Computed values

formula, symmetry, functional, volume [Å³/atom]
AlFHgS, P3m1, r2SCAN+D3(BJ), 23